First-principles data

Calculations on a neutral vacant strontium site (Va_Sr) (3-fold site) in Sr5Pd2Sn (space group Fmmm, no. 69) (32-atom cell) with PBEsol yield a density of states within about 0.4 eV of the Fermi energy of 0.514 states/eV per atom.
With PBEsol, we obtain for Ti6Ir7Al16 (space group Fm-3m, no. 225) a density of states within about 0.4 eV of the Fermi energy of 0.549 states/eV per atom.
Calculations on a silicon dopant on a zinc site (Si_Zn) in tetragonal spinel ZnV2O4 (1 in 4) with HSE06 (remark: not the ground state) yield a density of states within about 0.4 eV of the Fermi energy of 0.042 states/eV per atom, a spin polarization near EF of 99.99 %, a net spin magnetic moment per cell of 18 Bohr magnetons and a largest local spin magnetic moment μ_spin of 2.135 Bohr magnetons.
Calculations on Sc2TaC2 (space group C2/c) with HSE06 yield a density of states within about 0.4 eV of the Fermi energy of 0.287 states/eV per atom.
With r2SCAN, we obtain for BaSiGe (space group P2/c) a density of states within about 0.4 eV of the Fermi energy of 0.209 states/eV per atom.
With r2SCAN, we obtain for a platinum dopant on a gold site (Pt_Au) (site 1 of 3) in Sr2Au4InSi3 (space group P-4m2, no. 115) (12.5% Pt) a density of states within about 0.4 eV of the Fermi energy of 0.371 states/eV per atom.
Calculations on Zr10Ga6C (space group P-31m, no. 162) with r2SCAN+SOC yield a density of states within about 0.4 eV of the Fermi energy of 0.753 states/eV per atom.
Calculations on a gold dopant on a silver site (Au_Ag) in LaRhAgGa2 (space group Cmme, no. 67) (1 in 6) with AM05 yield a density of states within about 0.4 eV of the Fermi energy of 0.542 states/eV per atom.
Calculations on an iron dopant on a ruthenium site (Fe_Ru) in Sc2RuAgC (space group P4/mmm, no. 123) (1 in 6) with HSEsol yield a density of states within about 0.4 eV of the Fermi energy of 0.389 states/eV per atom, a spin polarization near EF of -5.83 %, a net spin magnetic moment per cell of 1.629 Bohr magnetons and a largest local spin magnetic moment μ_spin of 2.326 Bohr magnetons.
Calculations on a nickel dopant on a palladium site (Ni_Pd) (4-fold site) in La2Pd3CuAl4 (space group P-4m2, no. 115) (1 in 12) with HSE06 yield a density of states within about 0.4 eV of the Fermi energy of 0.590 states/eV per atom.
Calculations on a nickel dopant on a palladium site (Ni_Pd) in MgPd2Au5 (space group Pbam, no. 55) (1 in 8) with PBEsol yield a density of states within about 0.4 eV of the Fermi energy of 0.331 states/eV per atom.
Calculations on ZrTa3Ga2 (space group Fmm2) with HSEsol yield a density of states within about 0.4 eV of the Fermi energy of 0.372 states/eV per atom.
Calculations on a lanthanum dopant on a titanium site (La_Ti) (site 2 of 2) in titanium trialuminide (space group I4/mmm, no. 139) (12.5% La) with r2SCAN+SOC yield a density of states within about 0.4 eV of the Fermi energy of 0.367 states/eV per atom.
With vdW-DF3-opt1, we obtain for a silver dopant on a zirconium site (Ag_Zr) in ordered Zr0.5Ti0.5Se2 (space group P2/m, no. 10) (1 in 4) a density of states within about 0.4 eV of the Fermi energy of 0.365 states/eV per atom.
With LDA, we obtain for a strontium dopant on an yttrium site (Sr_Y) in CaYIr4 (space group F-43m, no. 216) (1 in 4) a density of states within about 0.4 eV of the Fermi energy of 0.767 states/eV per atom.
Calculations on a neutral Sr interstitial in Sr6Mg2N (space group Fm-3m) (36-atom cell) with HSEsol yield a density of states within about 0.4 eV of the Fermi energy of 0.751 states/eV per atom.
With r2SCAN, we obtain for a scandium dopant on a molybdenum site (Sc_Mo) (6-fold site) in Mo3B2 (space group P4/mbm, no. 127) (1 in 18) a density of states within about 0.4 eV of the Fermi energy of 0.461 states/eV per atom.
Calculations on a neutral vacant platinum site (Va_Pt) in V6PtNi (space group Pm-3, no. 200) (32-atom cell) with PBEsol yield a density of states within about 0.4 eV of the Fermi energy of 1.282 states/eV per atom.
With PBEsol, we obtain for Ag substituting for Zn (site 1 of 3) in Ca2PdZn4Si3 (space group P-4m2) (1 in 12) (remark: doubtful: it relaxed to a cell whose proportions differ from the given one's by over 8%) a density of states within about 0.4 eV of the Fermi energy of 0.340 states/eV per atom.
With PBEsol, we obtain for FeIr3 (space group Pm-3m, no. 221) (remark: doubtful) a density of states within about 0.4 eV of the Fermi energy of 1.139 states/eV per atom and a largest local spin magnetic moment μ_spin of 0.000 Bohr magnetons.
Calculations on Nb2MoRu (space group Fm-3m, no. 225) with OFR2 yield a density of states within about 0.4 eV of the Fermi energy of 0.508 states/eV per atom.
Calculations on a neutral vacant iridium site (Va_Ir) in Mg2IrAl3 (space group R-3m, no. 166) (24-atom cell) with MS-PBEl yield a density of states within about 0.4 eV of the Fermi energy of 0.330 states/eV per atom.
Calculations on Ti4Ir2Co (space group R-3m, no. 166) with r2SCAN yield a density of states within about 0.4 eV of the Fermi energy of 0.691 states/eV per atom, a spin polarization near EF of 26.80 % and a largest local spin magnetic moment μ_spin of 1.471 Bohr magnetons.
Calculations on a cadmium dopant on an aluminum site (Cd_Al) in Ni3CuAl4 (space group Im-3m, no. 229) (1 in 16) with HISS yield a density of states within about 0.4 eV of the Fermi energy of 0.247 states/eV per atom.
With PBEsol, we obtain for WCo3 (space group I4/mmm, no. 139) a density of states within about 0.4 eV of the Fermi energy of 1.011 states/eV per atom, a spin polarization near EF of -3.64 % and a largest local spin magnetic moment μ_spin of 0.172 Bohr magnetons.
Calculations on Mn2FeNi (space group Cm, no. 8) with r2SCAN yield a density of states within about 0.4 eV of the Fermi energy of 1.354 states/eV per atom.
Calculations on Sn3Ge7Si2 (space group Cm, no. 8) with AM05 yield a density of states within about 0.4 eV of the Fermi energy of 0.060 states/eV per atom.
Calculations on a tellurium dopant on a cobalt site (Te_Co) in delafossite PdCoO2 (1 in 7) with HSE06 yield a density of states within about 0.4 eV of the Fermi energy of 0.160 states/eV per atom.
Calculations on BaCaLa2Rh (space group P4/mmm, no. 123) with HSE06 yield a density of states within about 0.4 eV of the Fermi energy of 0.779 states/eV per atom.
Calculations on Ge2Si5C5Sn2 (space group R3m, no. 160) with PBEsol yield a density of states within about 0.4 eV of the Fermi energy of 0.145 states/eV per atom.
Calculations on a nickel dopant on a palladium site (Ni_Pd) in Nb6VPd (space group I4/mmm, no. 139) (1 in 4) with HSE06 yield a density of states within about 0.4 eV of the Fermi energy of 0.800 states/eV per atom.
With MGGAC, we obtain for a neutral vacant scandium site (Va_Sc) (13-fold site) in Sc4RuAg3 (space group P4/mmm, no. 123) (32-atom cell) a density of states within about 0.4 eV of the Fermi energy of 0.773 states/eV per atom.